Calculated properties

Task: estimate the HSE06 result for L12 trinickel aluminide (+1% uniaxial deformation along [001]).
Answer: calculated Eg 0.00 eV
Experimentally, unstrained Ni3Al (Cu3Au type, Pm-3m) has a band gap of 0 eV (a metal, no gap).

Task: estimate the PBEsol+DMFT result for Y2MnV3Al4C2 in Fmmm (remark: not the ground state).
Answer: maximum long-time d-shell magnetic moment in the paramagnetic phase 1.844 μB and maximum instantaneous local moment of a d shell 2.520 μB

Task: estimate the PBEsol result for Cs2PbCl2At2 in I4/mmm (1.5 GPa).
Answer: static εr 9.6

Q: What does LDA give for lithium hexafluorotantalate in Fm-3m?
A: The enthalpy of formation is -3.41 eV atom⁻¹.

Q: What does optPBE-vdW give for Hf2ZrS3Se3 in P3m1 (2 GPa)?
A: The calculated minimum vertical band gap is 0.929 eV.

Task: estimate the PET-OMat-S (machine-learned potential) result for AgCuHgPbTe4 in I-4 (cell parameters taken from AgCuHgGeTe4).
Answer: softest optical mode frequency at q = 0 (negative if unstable) 17.06 1/cm

Q: What does rVV10 give for Y4Se3SCl4 in Fmm2?
A: The atomic volume is 28.3 Å³/atom.

Task: estimate the HSE06 result for CoCu5 in P2/m.
Answer: magnetization M 0.33 Bohr magnetons per atom

Task: estimate the OFR2 result for BaHfP2 in R-3m.
Answer: enthalpy of formation -1.25 eV atom⁻¹

Q: What does HSE06 give for InAlPSb in Pmm2 (1 GPa)?
A: The calculated minimum vertical band gap is 0.918 eV.

Task: estimate the r2SCAN result for Sr2Mg2Pd2SnGe3 in C2.
Answer: average distance d_avg from Ge to the 5 nearest atoms 2.634 Å and average distance d_avg from Sn to the 5 nearest atoms 2.771 Å

Task: estimate the PBEsol result for MgZr2N in R3m.
Answer: DOS within ~0.2 eV of EF 0.695 states/eV per atom, mean Fermi velocity ⟨vF⟩ 3.243 10⁵ m/s, Voigt–Reuss–Hill shear modulus 51.77 GPa, VRH-averaged elastic modulus E 132.3 GPa, elastic constant C11 189.4 GPa and elastic constant C12 52.09 GPa

Task: estimate the r²SCAN+SOC result for PtPd2Ga in P4/mmm.
Answer: DOS within ~0.2 eV of EF 0.793 states/eV per atom and mean Fermi velocity ⟨vF⟩ 3.274 10⁵ m/s

Task: estimate the optB88-vdW result for zirconium monotelluride in P4/nmm (under biaxial strain of +2.4% in the (001) plane, other dimensions fixed) (remark: without LO-TO splitting).
Answer: highest optical phonon frequency at Γ 188 1/cm

Q: What does r2SCAN give for Sr2NiAgSi6 in Amm2?
A: The DOS within ~0.4 eV of EF is 0.298 states/eV per atom, the maximum zone-centre vibrational frequency of the computational cell is 373.3 1/cm and the formation energy referenced to the I4mm phases of SrAgSi3 and SrNiSi3 is -12.03 meV/atom.

Q: What does PBEsol give for Zr3PdCu2Al3 in P-62m?
A: The enthalpy of formation is -0.59 eV atom⁻¹.

Q: What does r2SCAN give for NaSr2O6I in R-3?
A: The softest optical mode frequency at q = 0 (negative if unstable) is 38.00 1/cm, the direction-averaged optical dielectric constant is 3.183, the isotropically averaged refractive index n(λ → ∞) is 1.784 and the birefringence (ne − no) is -0.004.

Task: estimate the PBEsol result for CoAuCu in P3m1 (under biaxial strain of +2% in the (11-20) plane).
Answer: atomic volume 13.6 Å³/atom

Q: What does LDA give for TaMo3S4Se2Te2 in P3m1?
A: The calculated Eg is 0.00 eV.

Q: What does HSE06 give for Au2Al2SeS3 in P1?
A: The maximum zone-centre vibrational frequency of the computational cell is 435.2 1/cm and the formation energy referenced to the P2/c phases of AuAlS2 and AuAlSe2 is 8.204 meV/atom.

Task: estimate the LDA result for BaMgCu2 in R-3m.
Answer: DOS within ~0.2 eV of EF 0.566 states/eV per atom and mean Fermi velocity ⟨vF⟩ 5.000 10⁵ m/s

Q: What does r²SCAN+rVV10 give for BaSrCa2S8 in P2?
A: The atomic volume is 25.3 Å³/atom.

Q: What does PET-MAD-S 1.6 (machine-learned potential) give for Si5C in I-4m2?
A: The enthalpy of formation is 0.23 eV atom⁻¹.

Task: estimate the PBEsol result for BaFeRhP2 in I-4m2.
Answer: elastic constant C33 126.8 GPa, elastic constant C44 46.12 GPa, Poisson's ratio (Hill) 0.252, longitudinal sound velocity vl (polycrystalline) 5.238 km/s, vt (polycrystal) 3.018 km/s and Debye temperature derived from elastic moduli 378.6 K

Q: What does v2-sregTM give for TaMoSSe3 in P3m1?
A: The DOS within ~0.2 eV of EF is 0.443 states/eV per atom.

Q: What does PBEsol give for HgZn3SeTe2S in Pm?
A: The calculated Eg is 0.16 eV.

Task: estimate the PET-OMat-S (machine-learned potential) result for delafossite RhPdO2.
Answer: atomic volume 12.3 Å³/atom

Q: What does HSE06 give for Li5TlO4 in P2/m?
A: The theoretical density is 5.221 g cm⁻³, the average nearest-neighbor distance is 1.950 Å, the lattice parameter along the a axis is 5.329 Å, the cell parameter along the b axis is 3.341 Å, the c-axis lattice parameter is 5.427 Å and the lattice parameter β (conventional cell) is 93.94 °.

Q: What does r²SCAN+D3(BJ) give for Hg2Te2Se3S in Cm (under biaxial strain of -0.75% in the (001) plane)?
A: The softest optical mode frequency at q = 0 (negative if unstable) is -35.23 1/cm.

Q: What does r2SCAN give for In3PAsSb in Cm?
A: The atomic volume is 29.6 Å³/atom.

Q: What does HSE06 give for disodium oxide in Pnma?
A: The calculated minimum vertical band gap is 3.475 eV.

Task: estimate the PBEsol result for RhPt2Zn in Cmmm (under biaxial strain of -1.5% in the (001) plane).
Answer: DOS within ~0.2 eV of EF 0.775 states/eV per atom, mean Fermi velocity ⟨vF⟩ 5.004 10⁵ m/s and mean in-plane stress σ∥ (positive = tensile) -7.008 GPa